Calculated properties

BaHI3O9 (P2_1/c), hydrogen self-interstitial, Δμ from equilibrium with the host's decomposition products; r2SCAN with HSE06 band edges; defect formation energy of the +1 charge state for EF at the valence band edge: -1.35 eV; defect formation energy of the 0 charge state for EF at the valence band edge: 2.29 eV; defect formation energy of the -1 charge state for EF at the valence band edge: 4.49 eV
Ca4P6O19 (P-1), nitrogen at the oxygen position, most favourable growth environment for this defect, position 2i, (x, y, z) = (0.39, 0.73, 0.72); r2SCAN with HSE06 band edges; defect formation energy of the +1 charge state for EF at the valence band edge: 1.91 eV; defect formation energy of the 0 charge state for EF at the valence band edge: 2.16 eV; defect formation energy of the -1 charge state for EF at the valence band edge: 4.07 eV
C8H13CdCl2N5O4 (P-1), fluorine at the oxygen position, 2i, frac. coords. 0.22 0.92 0.41, atomic μ fixed by the host's decomposition phases; r2SCAN+rVV10 with HSE06 band edges (remark: further charges may be stable); defect formation energy of the +1 charge state for EF at the valence band edge: -0.08 eV; defect formation energy of the -1 charge state for EF at the valence band edge: 4.26 eV
InSe3 (P1), arsenic at the selenium position, under growth conditions most conducive to the defect, on the 1a site at (0.98, 0.73, 0.35); r2SCAN+rVV10 with HSE06 band edges (remark: further charges may be stable); defect formation energy of the 0 charge state for EF at the valence band edge: 0.56 eV; defect formation energy of the -1 charge state for EF at the valence band edge: 0.95 eV
Bi4O7 (P-1), interstitial H, in equilibrium with the phases into which the crystal would decompose; r2SCAN with HSE06 band edges (remark: further charges may be stable); defect formation energy of the +1 charge state for EF at the valence band edge: -0.60 eV; defect formation energy of the -1 charge state for EF at the valence band edge: 1.98 eV
ordered In0.5Al0.5As (R3m), arsenic self-interstitial, growth conditions giving the lowest defect formation energy; r2SCAN+rVV10 with HSE06 band edges; defect formation energy of the +1 charge state for EF at the valence band edge: 2.33 eV; defect formation energy of the 0 charge state for EF at the valence band edge: 2.74 eV; defect formation energy of the -1 charge state for EF at the valence band edge: 3.46 eV
CuMg2AlSe4 (I-42m), vanadium at the magnesium position, growth conditions giving the lowest defect formation energy; r2SCAN with HSE06 band edges (remark: further charges may be stable); defect formation energy of the +3 charge state for EF at the valence band edge: 0.60 eV; defect formation energy of the +2 charge state for EF at the valence band edge: 0.33 eV; defect formation energy of the +1 charge state for EF at the valence band edge: -0.24 eV; defect formation energy of the 0 charge state for EF at the valence band edge: 1.17 eV; defect formation energy of the -1 charge state for EF at the valence band edge: 4.11 eV
ordered Al2CSe0.5S0.5 (I-4), vacancy on the carbon sublattice, under growth conditions most conducive to the defect, on the 2a site at (0, 0, 0); r2SCAN with HSE06 band edges (remark: further charges may be stable); defect formation energy of the +3 charge state for EF at the valence band edge: -0.34 eV; defect formation energy of the +2 charge state for EF at the valence band edge: -0.63 eV; defect formation energy of the +1 charge state for EF at the valence band edge: 0.57 eV; defect formation energy of the 0 charge state for EF at the valence band edge: 2.19 eV
ordered CuAlTe0.5Se1.5 (C2), silicon at the aluminum position, growth conditions giving the lowest defect formation energy; r2SCAN with HSE06 band edges; defect formation energy of the +1 charge state for EF at the valence band edge: 0.06 eV; defect formation energy of the 0 charge state for EF at the valence band edge: 1.63 eV; defect formation energy of the -1 charge state for EF at the valence band edge: 3.28 eV
Sc3GaO6 (R-3), nickel at the scandium position, growth conditions giving the lowest defect formation energy; r2SCAN with HSE06 band edges; defect formation energy of the -3 charge state for EF at the valence band edge: 14.59 eV
CuIn3P2Te2 (P-4m2), copper antisite on the indium site, Wyckoff position 1d (0, 0, 0.5), growth conditions most favorable for the defect; r2SCAN+rVV10 with HSE06 band edges (remark: further charges may be stable); defect formation energy of the 0 charge state for EF at the valence band edge: 1.46 eV; defect formation energy of the -1 charge state for EF at the valence band edge: 1.50 eV; defect formation energy of the -2 charge state for EF at the valence band edge: 1.67 eV
CaAgSb (Pnma), hydrogen interstitial, growth conditions giving the lowest defect formation energy; r2SCAN with HSE06 band edges; defect formation energy of the +1 charge state for EF at the valence band edge: 1.76 eV; defect formation energy of the 0 charge state for EF at the valence band edge: 1.40 eV; defect formation energy of the -1 charge state for EF at the valence band edge: 1.41 eV